Simulation summary

r²SCAN predicts that SnO2 (P42/mnm) doped on the O site at an atomic ratio Br/(Br+O) of 2.08% (1.1×10²¹ cm⁻³) (periodic array of neutral dopants, at the undoped r2SCAN lattice, site symmetry m, no spin-orbit coupling) (remark: the same calculation in HSE06 missed its lab check; another form is close in energy, and other methods may prefer it) has a height of the Fermi level above the valence band top of 3.097 eV, an energy upshift ΔE of the fundamental absorption edge of 1.503 eV, a conduction-electron optical mass m_opt of 0.407 mₑ and an unscreened plasma energy ħω_p of 1.97 eV.
HSE06 gives a vacant aluminum site in alpha-aluminum oxide (most stable geometry for each charge state) (remark: not checked against measurements) a (3−/2−) triple acceptor level above the valence band of 1.88 eV, a rate of change with pressure of ET − EV for the (-2/-3) level of 8 meV/GPa and a rate of change with pressure of EC − ET for the (-2/-3) level of 43 meV/GPa.
TASK on r2SCAN geometries predicts that heavily carbon-doped InP (F-43m, 1.2×10²¹ dopant atoms/cm³ on 6.25% of the phosphorus sites) (periodically repeated neutral impurity, at the pure host's r2SCAN+rVV10 lattice constants, SOC not included) (remark: not checked against measurements) has a doping-induced valence band edge shift (aligned at the host cores) of 0.088 eV, a VBM spectral weight of 98 %, a percentage contribution of carbon to the valence band maximum (VBM) of 5.4 %, a doping-induced conduction band edge shift (aligned at the host cores) of -0.174 eV, a spectral weight PKm(k) of the conduction band edge state of 94 % and a carbon character of the conduction band edge of 5.4 %.
LAK on r2SCAN geometries gives Ge (Fd-3m) substitutionally doped with 1.4×10²¹ cm⁻³ Sb (3.12 at.%) (periodic dopants in the neutral charge state, undoped r2SCAN lattice vectors, spin-orbit effects omitted, bottom of the conduction band taken at L) (remark: not checked against measurements; the sampled k-points may miss some valleys) a Fermi energy measured from the bottom of the conduction band in the dopant-free host with as many added electrons and a uniform neutralizing background of 0.483 eV.
PBE0-D3(BJ)//ωB97X-D3(BJ) predicts that the gas-phase dissociative electron attachment e⁻ + SiH2(OSiMe3) → SiH(OSiMe3) + H⁻ (remark: not checked against measurements) has a thermochemical threshold at 0 K of 1.92 eV.
r2SCAN+rVV10 gives an unsupported 4-cation-layer slab model of the rutile (P42/mnm) GeO2 (110) surface (cell: 2×1, cell area: 36 Å², H2O uptake: 5 per face per cell) (remark: not checked against measurements) a separation of cation layers 1 and 2 (layer 1 outermost, mean of the two faces) of 3.116 Å and a separation of cation layers 2 and 3 (layer 1 outermost, mean of the two faces) of 3.115 Å.
LDA gives anatase-type TiO2 containing 1 interstitial H and 1 Ti-site Sc for every 8 formula units (minimum-energy configuration among those tried, stress σ = 0, SG Cm, ideal anatase axes a ≤ b) (remark: the same calculation in PBEsol on the r2SCAN+rVV10 structure missed its lab check) an optical dielectric constant along the a axis of 6.57, an ε^∞_bb of 6.11 and a clamped-ion dielectric constant in the c direction of 5.84.
r2SCAN+rVV10 predicts that (benzene)(1,3-cyclohexadiene)ruthenium adsorbed on a full inhibitor layer of bis(dimethylamino)dimethylsilane (bound by SiMe2(NMe2)2 → SiC6H17N2* + ½ H2; 1.9 per nm²) on clean ruthenium (0001) surface (1.57 nm² of surface per supercell) (remark: not checked against measurements) has an E_ads of the molecule (negative = bound) of -0.78 eV.
r2SCAN on HSE06 geometries gives a copper-on-gallium substitution in gallium nitride (GaN) (charge 0, spin 1, about Cs symmetry, nucleus: Ga with 4 N at 1.94 to 1.96 Å, 3.23 Å from the atom with the most spin) a Voronoi spin population of the atom of 0.002 electrons.
r2SCAN+rVV10 gives the reaction Hf-O + CH3OH → Hf-OCH3 + H-O of one molecule with one Hf-O bond in amorphous HfO2 network (at one 2.17 Å bond picked as typical, with the attacked Hf bonded to 7 O, and the leaving O to 4 Hf at angles of 101°, 106° and 130° to the bond, with the molecule beside it, before it reacts) (remark: a learned potential made the glass; other bonds change too) a d(Hf–O) between the attacked and leaving atoms of 2.16 Å, a r(Hf_attacked–O_molecule) of 2.07 Å, a separation between the incoming molecule's O and the transferred H of 1.06 Å and an interatomic distance between the departing O and the migrating H of 3.71 Å.
scalar-relativistic PBE0 predicts that an isolated pair of neutral Cd and Cs atoms (lowest electronic state found, relative to the separate atoms) (remark: not checked against measurements) has an interatomic potential at 0.8 Å of 742.3 eV, an interatomic potential at 0.9 Å of 471.9 eV, an interatomic potential at 1 Å of 299.7 eV, an interatomic potential at 1.1 Å of 192.9 eV, an interatomic potential at 1.2 Å of 126.9 eV and an interatomic potential at 1.3 Å of 85.50 eV.
binary-encounter-Bethe (BEB) theory on Hartree-Fock orbitals with an ωB97M-V threshold predicts that gaseous V(NH2)3 (name: triamidovanadium) (remark: not checked against measurements; Hartree-Fock's electronic state may differ from DFT's) has a total EI cross section (8 eV) of 0.0366 Å², a total EI cross section (10 eV) of 0.255 Å², a total EI cross section (12 eV) of 0.896 Å², a total EI cross section (15 eV) of 2.11 Å², a total EI cross section (20 eV) of 4.50 Å² and a total EI cross section (30 eV) of 7.86 Å².
ωB97M-V//ωB97X-D3(BJ) predicts that the gas-phase dissociative ionization e⁻ + Hf(NH2)2(NMe2)2 → Hf(NH2)2(NMe2)⁺ + NMe2 + 2 e⁻ (remark: not checked against measurements) has a thermochemical threshold at 0 K of 9.65 eV.
r²SCAN predicts that interstitial Mo in amorphous Ni50Zr50 (atom relaxed after insertion at the largest voids, unweighted mean over sites) (remark: a learned potential made the glass) has a Bader effective charge of Mo at the easiest hop's saddle, positive for electron loss of -0.79 e, a V_Bader(Mo) at the lowest-barrier saddle point of 20.9 Å^3, a magnetic moment of Mo at the easiest hop's saddle of 0.0 μ_B and a distance between Mo and the closest neighboring atom at the saddle point of the lowest-barrier jump of 2.43 Å.
transition-state theory on r2SCAN+rVV10 (no better than guessing on published processes) gives the initial uptake of RuO4 after the inhibitor pivalic acid (100 Pa; a full layer wherever it stays) on bare TiN(100) versus amorphous SiO2 with 4.1 OH per nm² (precursor at 10 Pa) (remark: this method missed its lab check on sticking probabilities; first steps on ideal surfaces, not a film's selectivity; one patch of a glass that a learned potential made; the limits are for a further step that takes 1 s or no time; the slab has a lower form; this approach missed its lab check on selectivity; uptake on TiN(100) is rough) a lower limit of log10 of the uptake rate on TiN(100) over that on SiO2 at 150 °C of 7.0 and an upper limit of lg(R_TiN(100)/R_SiO2) at T = 150 °C of 13.8.
r²SCAN predicts that an O atom (bonded to 2 Ga and 1 Zn; 3.53 Å from the defect) at interstitial H (charge -1; as a hydroxyl; nearest metals Zn at 2.4 Å, In at 2.7 Å, In at 2.8 Å, Ga at 2.8 Å and Ga at 3.0 Å) in amorphous 1:3:2 indium-gallium-zinc oxide (remark: not checked against measurements; a learned potential made the glass; it may ionize in a larger cell; metals trap two of the electrons, and in HSE06 such forms are almost never as stable as charge +1; without the cell's charged background, about 0.2 eV higher per unit of positive charge; with the core hole its sign may differ) has a ΔEB(O 1s, initial state) with respect to the pristine-film O average of -0.39 eV and a ΔEB(O 1s, initial state) with respect to the same site in the defect-free cell of -0.06 eV.